First-principles data

With PBE, we obtain for TiBiAl2O6 (space group R32) (remark: doubtful: it includes the strain energy of another functional's geometry) an energy of formation of -2.3 eV/atom. With PBE, we obtain for MgAs2O6 (space group P42/mnm) (remark: doubtful: it includes the strain energy of another functional's geometry) an energy of formation of -1.4 eV/atom. Calculations on AgCoAsCl (space group R3m) with MACE-MPA-0 (machine-learned potential) yield an energy of formation of -0.1 eV/atom. Calculations on PbGe7 (space group I-42m) with PBEsol (remark: doubtful: it includes the strain energy of another functional's geometry) yield an energy of formation of 0.1 eV/atom. With LDA, we obtain for Mg2GeSiO6 (space group R3) (remark: doubtful: it includes the strain energy of another functional's geometry) an energy of formation of -2.8 eV/atom. Calculations on LuNi4B (space group P6/mmm) with PBE yield an energy of formation of -0.5 eV/atom. With revPBE, we obtain for In2GaSb3 (space group Cc) (remark: doubtful: it includes the strain energy of another functional's geometry) an energy of formation of -0.1 eV/atom. Calculations on KH2PO3S (space group Cm) with PBEsol yield an energy of formation of -1.6 eV/atom.